DFT results

Crystal, System, Theory, Remark, Ead (negative values indicate attraction to the surface) [eV]
"SnI4/α-cristobalite SiO2(101), single-silanol density 4.9 nm⁻²", 0.61 intact molecules per nm², r2SCAN+rVV10, this method missed its lab check, -0.70